Formula, System, Functional, Remark, ⁶⁷Zn C_Q [MHz], Quadrupole asymmetry parameter η
"InGaZnO4 (amorphous, low density, 5.53 g/cm³)", "Zn atom (bonded to 4 O; 3.37 Å from the defect) at interstitial H (charge +1; as a hydroxyl; nearest metals Zn at 2.3 Å, Ga at 2.4 Å, Zn at 2.8 Å, Zn at 2.9 Å and Zn at 3.1 Å)", r²SCAN, such values missed their lab check; a learned potential made the glass, 46.0, 0.22